Calculated properties

NH3/Ru(0001), clean surface, coverage 0.99 per nm², intact
functional: rev-vdW-DF2
shortest bond length between an N atom of the adsorbate and an Ru atom of the surface: 2.20 Å